Computed values

1. Ca-Mg-Zn compound Ca2Mg4Zn3 (space group C2/m, monoclinic): r2SCAN E_form -0.09 eV atom⁻¹
2. Mg-Ag-Sn compound Mg2Ag5Sn2 (space group Amm2, orthorhombic): r2SCAN E_form -0.01 eV atom⁻¹